Cu<sub>2</sub>ScAlO<sub>4</sub> [P-3m1] / r²SCAN shifted to the HSE06 gap / refractive index at long wavelengths: 2.17 / electronic permittivity: 4.72 / refractive index at 589 nm: 2.27 / birefringence at long wavelengths: 0.189 / birefringence at 589 nm: 0.246 / Abbe number: 15
Zr<sub>2</sub>Ni<sub>2</sub>InSb [Pm] / r²SCAN shifted to the HSE06 gap / refractive index at long wavelengths: 4.76 / electronic permittivity: 22.7 / refractive index at 589 nm: 4.51 / birefringence at long wavelengths: 0.037 / birefringence at 589 nm: 0.190 / onset of direct absorption at 1 per μm: 0.52 eV
Cs<sub>3</sub>Sr<sub>2</sub>Br<sub>4</sub>Cl<sub>3</sub> [Imm2] / r²SCAN+rVV10 shifted to the HSE06 gap / refractive index at long wavelengths: 1.64 / electronic permittivity: 2.68 / refractive index at 589 nm: 1.66 / birefringence at long wavelengths: 0.011 / birefringence at 589 nm: 0.012 / Abbe number: 40
Cs<sub>2</sub>RbBi<sub>2</sub>Br<sub>9</sub> [P321] / r²SCAN+rVV10 shifted to the HSE06 gap / refractive index at long wavelengths: 2.05 / electronic permittivity: 4.21 / refractive index at 589 nm: 2.18 / birefringence at long wavelengths: 0.000 / birefringence at 589 nm: 0.006 / Abbe number: 11